- CoNi2Si6 in I4/mmm, (100) surface, 5.7 Å film: MACE-MPA-0 (machine-learned potential) surface energy σ 1.4 J/m^2
- tetragonal Ni2YSi2 in I4/mmm, point defect Vac_{Si}[0], 25-atom supercell: DFT (PBEsol) avg. 1NN radial relaxation around the defect (+ outward, − inward) -0.039 Å, largest displacement magnitude among host-lattice atoms 0.060 Å
- tetragonal ZnRu2Ge in P4/mmm, (110) surface plane, 4.2 Å thick: SevenNet-l3i5 (machine-learned potential) surface energy σ 1.4 J/m^2
- GaN in I-4m2, Ge substituting for N, under -2.4% of biaxial strain in the (001) plane, 1 in 16: DFT (PBE) (remark: doubtful: the moment doesn't fit the electron count, so bands are partly filled on this k-mesh) theoretical largest gap near E_F 0.339 eV, theoretical gap between the highest occupied and lowest unoccupied levels 0.000 eV [experiment: undoped GaN (2H, P63mc): band gap 3.44 eV (direct)]